Task: estimate the r2SCAN result for V$_{2}$CrZn [P4/mmm, #123].
Answer: λ at the reflectance dip 450 nm and reflectivity at the dip wavelength 56 %

Q: What does r2SCAN give for Ni$_{2}$RuRh$_{3}$ [Fddd, #70]?
A: The D(E$_{F}$) is 1.16 per eV per atom.

Task: estimate the r2SCAN+rVV10 result for Ag$_{3}$Sn$_{4}$Se$_{8}$ [C2/m, #12].
Answer: mean Bader atomic volume of silver 19.0 Å3, mean Bader atomic volume of tin 19.3 Å3 and mean Bader atomic volume of selenium 28.1 Å3

Q: What does r2SCAN give for Zr$_{6}$RhAl$_{2}$ [P$\bar{6}$2m, #189]?
A: The intensity reflection coefficient at 450 nm is 55 %, the intensity reflection coefficient at 550 nm is 53 %, the intensity reflection coefficient at 633 nm is 54 % and the intensity reflection coefficient at 650 nm is 54 %.

Task: estimate the r2SCAN result for Ta$_{3}$Ga$_{2}$C [P4$_{1}$32, #213].
Answer: free-carrier plasma frequency 2.04 eV, v$_{F}$,rms 3.23 ×10⁵ m/s and ρλ 40.5 ×10⁻¹⁶ Ω m²

Q: What does r2SCAN give for LaNi$_{2}$GaSn [P4/nmm, #129]?
A: The Sn 5p partial density of states at the Fermi level per eV per Sn atom is 0.61.

Q: What does r2SCAN give for Sc$_{4}$Sb$_{2}$O [I4/mmm, #139]?
A: The volume-normalised absorption cross-section of a small spherical particle in water over 400–700 nm is 15 μm²/μm³ and the volume-normalised absorption cross-section of a small spherical particle in water over 700–1350 nm is 10 μm²/μm³.

Q: What does r2SCAN give for SrCu$_{2}$Sn$_{2}$ [P4/nmm, #129]?
A: The nearest-neighbour bond length d(Cu–Sn) is 2.61 angstrom and the nearest-neighbour bond length d(Sr–Cu) is 3.44 angstrom.

Task: estimate the r2SCAN+rVV10 result for La$_{2}$MgN [Imma, #74].
Answer: worst-axis ρ$_{0λ}$ 29.6 ×10⁻¹⁶ Ω m² and degree of spin polarization of the current 0.0 %

Q: What does r2SCAN give for Zr$_{2}$Cu$_{5}$Zn$_{12}$ [R$\bar{3}$m, #166]?
A: The free-carrier plasma frequency is 3.40 eV, the v$_{F}$,rms is 4.10 ×10⁵ m/s, the ρλ is 19.6 ×10⁻¹⁶ Ω m², the minimum plasma energy ħω_p is 3.20 eV, the maximum plasma frequency is 3.76 eV and the resistivity–mean free path product along the best axis is 16.3 ×10⁻¹⁶ Ω m².

Task: estimate the r2SCAN result for NaTl$_{3}$Cu$_{4}$Te$_{2}$O$_{12}$ [C2/m, #12].
Answer: m$_{e}$*[010] 2.1 m₀, electron m* at 2° relative to the c axis 2.5 m₀ and m$_{e}$* at 2° from the (100) plane normal 5.2 m₀

Q: What does r2SCAN+U+rVV10 give for KMnVBr$_{6}$ [C2/c, #15]?
A: The ΔE$_{f}$ is -1.31 eV per atom.

Q: What does r2SCAN give for TaV$_{2}$Rh [Ama2, #40]?
A: The average QTAIM charge of Ta is 0.54 e, the average QTAIM charge of V is 0.71 e and the average QTAIM charge of Rh is -1.96 e.

Q: What does r2SCAN give for PdGeRuO$_{6}$ [P4$_{2}$nm, #102]?
A: The splitting between the top valence band and the next same-spin band is 0.03 eV.

Task: estimate the r2SCAN+rVV10 result for Ba$_{4}$Si$_{3}$Br$_{2}$ [P2$_{1}$/c, #14].
Answer: bulk elastic modulus 34 GPa

Task: estimate the r2SCAN result for AuZr$_{2}$O$_{2}$ [I4/mmm, #139].
Answer: interband contribution to ε$_{2}$ at 3 eV 3.8 and interband contribution to ε$_{2}$ at 5 eV 11